{"formula": "ScNiP", "sg": "Pnma", "case": "(001) surface, 14.0 Å film", "xc": "HSE06", "remark": "doubtful: it includes the strain energy of another functional's geometry", "γ_surf [J m⁻²]": 2.17}
{"formula": "Sc3Au2Cu", "sg": "P4/mmm, #123", "case": "(110) surface, 7.0 Å film", "xc": "PBEsol", "γ_surf [J m⁻²]": 1.34}
{"formula": "Ti2RhNiSb2", "sg": "R3m, #160", "case": "(11-20) surface, 6.3 Å film", "xc": "HSE06", "remark": "doubtful: it includes the strain energy of another functional's geometry", "γ_surf [J m⁻²]": 1.44}
{"formula": "NaLuSe2", "sg": "R-3m, #166", "case": "(11-20) surface, 8.0 Å film", "xc": "sX-LDA", "remark": "doubtful: it includes the strain energy of another functional's geometry", "γ_surf [J m⁻²]": 0.83}
{"formula": "V2Sn", "sg": "I4/mmm, #139", "case": "(101) surface, 12.1 Å film", "xc": "HSE06", "remark": "doubtful: it includes the strain energy of another functional's geometry", "γ_surf [J m⁻²]": 1.99}
{"formula": "LaScRhSi2", "sg": "I-4m2", "case": "(100) surface, 6.2 Å film", "xc": "r2SCAN+SOC", "γ_surf [J m⁻²]": 1.65}
{"formula": "YbZnSn", "sg": "P63mc, #186", "case": "(10-10) surface, 4.0 Å film", "xc": "SOGGA", "remark": "doubtful: it includes the strain energy of another functional's geometry", "γ_surf [J m⁻²]": 1.20}
{"formula": "SrRhGa3", "sg": "I4mm, #107", "case": "(100) surface, 13.0 Å film", "xc": "HSE06", "remark": "doubtful: it includes the strain energy of another functional's geometry", "γ_surf [J m⁻²]": 0.93}